Simulation summary

[RPBE on r2SCAN+rVV10 geometries] short-circuited Pt(111)/wurtzite Al0.67Sc0.33N(0001)/Pt(111) capacitor, 8 cation planes thick, ordered alloy with zigzag chains of the rarer cation, fcc Pt strained to fit the film, abrupt single-domain model, with 1/3 N removed and 1/3 O added for each outermost cation at its top interface, polarized away from the top interface (remark: not checked against measurements; includes any change in the interface's reconstruction): energy change from the stoichiometric interface (relative to N2 and O2 at 0 K, uncorrected) = -3.62 eV per N replaced
[LDA on r2SCAN+rVV10 geometries] short-circuited Al(111)/wurtzite Al0.67Sc0.33N(0001)/Al(111) capacitor, 8 cation planes thick, ordered alloy with zigzag chains of the rarer cation, fcc Al strained to fit the film, abrupt single-domain model, with 1 N removed and 1 O added for each outermost cation at its top interface, polarized away from the top interface (remark: not checked against measurements; an electrode reconstructed in the reference capacitor; includes any change in the interface's reconstruction): energy change from the stoichiometric interface (relative to N2 and O2 at 0 K, uncorrected) = -2.30 eV per N replaced